DFT results

According to PET-OMAD-S (machine-learned potential), Sn3Si5 (I-42m) has an average volume per atom of 19.6 Å3/atom.
At the HSE03 level, a neutral Si-on-Ge antisite defect (next to 1 Ge, 1 Si and 2 Sn) in SnSi2Ge3 (Cm) (36-atom supercell) shows a calculated largest gap near EF of 0.813 eV and a calculated gap between the highest occupied and lowest unoccupied levels of 0.813 eV.
According to DFT (PBEsol), Cs2TeBr3Cl3 (Fmm2) has an E_f of -1.32 eV/atom.
According to r2SCAN meta-GGA, AlTaCSi(11-20) (R3m) (9.2 Å thick film) has an electronic density of states near the Fermi level (within about 0.2 eV) of 0.303 states/eV per atom.